Q: What does LDA give for a sheet of HgGeBr3Cl3 (remark: doubtful: it includes the strain energy of another functional's geometry)?
A: The ΔE_mix vs. isostructural 2D HgGeCl6 and 2D HgGeBr6 is -1.291 meV per atom.